First-principles data

compound & space group & case & lab value & theory & result \\
\hline
orthorhombic GeSi$_{3}$O$_{8}$ & Immm & - & - & PBE & lattice constant a 5.491 Å; lattice constant b 6.053 Å; lattice constant c 6.107 Å \\
Hg2AsI & R3m & - & - & LDA & lattice constant a 4.436 Å; lattice constant c 22.33 Å; density 7.892 g/cm³; mean distance to the nearest neighbour 2.639 Å; shortest distance between two atoms 2.503 Å \\
bütschliite K$_{2}$CaC$_{2}$O$_{6}$ & - & - & a = 5.382, c = 18.156 Å (bütschliite) & r2SCAN & lattice constant a 5.401 Å; lattice constant c 17.94 Å \\
trigonal tungsten molybdenum selenide WMoSe$_{4}$ & P$\bar{3}$m1 & Cl at the Se position (site 2 of 4), 1 in 24 & - & PBE+D3(BJ) & lattice constant a 3.274 Å; lattice constant c 25.46 Å; mean distance from the doped site to its 3 nearest neighbours 2.489 Å; change in volume per atom -0.516 % \\
rhombohedral indium telluride InTe & R3m & - & InTe (tetragonal, I4/mcm): density = 6.29 g/cm³ & PBE+D3(BJ) & lattice constant a 4.324 Å; lattice constant c 26.07 Å; density 5.722 g/cm³; mean distance to the nearest neighbour 2.825 Å; mean spacing of the layers 8.691 Å \\
trigonal niobium tin sulfide NbSnS$_{4}$ & P$\bar{3}$m1 & - & - & PBE+D3(BJ) & lattice constant a 3.503 Å; lattice constant c 11.47 Å \\
Ca3SSe2 & P-6m2 & - & - & PBE & lattice constant a 4.095 Å; lattice constant c 10.61 Å; density 3.343 g/cm³; mean distance to the nearest neighbour 2.942 Å; shortest distance between two atoms 2.921 Å \\
tetragonal WSi$_{2}$ & - & under -0.5% of biaxial strain in the (001) plane & unstrained WSi2 (MoSi2 type, I4/mmm): a = 3.218, c = 7.896 Å & PBEsol & lattice constant a 3.188 Å; lattice constant c 7.832 Å \\
monoclinic tin platinum sulfide SnPtS$_{4}$ & C2/m & - & - & PBE+D3(BJ) & lattice constant a 12.48 Å; lattice constant b 3.615 Å; lattice constant c 6.256 Å; density 5.984 g/cm³; mean distance to the nearest neighbour 2.427 Å; β of the conventional cell 119.6 ° \\
tetragonal copper silicide Cu$_{3}$Si & I4/mmm & - & - & PBEsol & lattice constant a 3.588 Å; lattice constant c 7.132 Å; density 7.910 g/cm³; mean distance to the nearest neighbour 2.529 Å; shortest distance between two atoms 2.529 Å \\
orthorhombic niobium tungsten molybdenum selenide NbW$_{2}$MoSe$_{8}$ & Pmm2 & Te at the Se position (next to 2 Mo and 1 W), 1 in 16 & - & PBE+D3(BJ) & lattice constant a 3.330 Å; lattice constant b 12.72 Å; lattice constant c 5.772 Å; mean distance from the doped site to its 3 nearest neighbours 2.706 Å; change in volume per atom 1.447 % \\
trigonal intermetallic Au$_{3}$AgIn & P3m1 & - & - & PBE & lattice constant a 4.596 Å; lattice constant c 5.731 Å; density 12.89 g/cm³; mean distance to the nearest neighbour 2.781 Å; shortest distance between two atoms 2.762 Å \\